## amorphous AlN, Ir on Al's site, mean over sites
hybrid DFT (HSE06) results
remark: this method missed its lab check in oxides; a learned potential made the glass
vertical transition level (0 → -1) relative to the valence band maximum: 3.28 eV
E$_C$ − E$_t$, vertical transition 0 → -1: 0.24 eV
vertical transition level (-1 → 0) relative to the valence band maximum: 0.80 eV
E$_C$ − E$_t$, vertical transition -1 → 0: 2.72 eV
vertical transition level (-1 → -2) relative to the valence band maximum: 3.31 eV
E$_C$ − E$_t$, vertical transition -1 → -2: 0.21 eV